First-principles data

Formula, Case, Functional, Remark, Isotropic ⁵⁷Fe hyperfine coupling constant A_iso [MHz], Iron-57 axial hyperfine constant (A∥ − A_iso)/2 [MHz]
hexagonal GaN, "iron-lithium pair (Fe_{Ga}–Li_{Ga}), charge +1, spin 3, about Cs symmetry, nucleus: Fe with 4 N at 1.84 to 1.95 Å, part of the defect and with the most spin", HSE06 hybrid DFT, "transition-metal guests' couplings missed their lab check; may be spin-contaminated; the orbital term is left out, and may be large", -10.0, -1.22
monoclinic Ga2O3, "iron-zirconium pair (Fe_{Ga}–Zr_{Ga}), charge +1, spin 5/2, on the Ga site with 6 O at a mean 2.00 Å and the Ga site with 6 O at a mean 2.00 Å, about C1 symmetry, nucleus: Fe with 6 O at 1.92 to 2.18 Å, part of the defect and with the most spin", PBEsol on HSE06 geometries, "transition-metal guests' couplings missed their lab check; the orbital term is left out, and may be large", -16.5, 0.17